Simulation summary

r2SCAN gives a-HfO<sub>2</sub>/a-InGa<sub>3</sub>Zn<sub>2</sub>O<sub>8</sub> interface with a nearby oxygen vacancy (a-InGa<sub>3</sub>Zn<sub>2</sub>O<sub>8</sub> side, 6.3 Å from interface 2, local coordination 3 Ga + 1 Zn) (remark: one site in one model; one charge is only metastable; the glass itself may hold the carrier; a nearby site is lower; a lower state of another sort isn't counted; a lower structure may be missing; the same calculation in HSE06 missed its lab check) a thermodynamic charge-state transition energy (+2/+1) measured from the valence band top of amorphous InGa<sub>3</sub>Zn<sub>2</sub>O<sub>8</sub> of 1.80 eV.
HISS predicts that interstitial H near the interface of amorphous Al2O3 on amorphous InGa3Zn2O8 (1.9 Å into the amorphous Al2O3 from interface 1, bonded to 1 O at charge +1, bonded to 1 Ga at charge -1) (remark: one site in one model; one charge is only metastable; the H stays a proton, with its electrons on the stack's own atoms; the same calculation in HSE06 missed its lab check) has a thermodynamic charge-state transition energy (+1/0) measured from the valence band top of amorphous InGa<sub>3</sub>Zn<sub>2</sub>O<sub>8</sub> of 4.52 eV.